Within rev-vdW-DF2, an ordered monolayer of the alkyne C12H5F17 (R-C≡CH → RCC* + ½ H2, R = 1H,1H,2H,2H-perfluorodecyl) on (111) face of bare copper (3.04 molecules per square nanometre, with 1 in the computational cell) (remark: this kind of calculation missed its lab check) is found to have an adlayer thickness from the outermost atom of the uncoated surface to that of the adsorbates, disregarding hydrogen of 12.1 Å.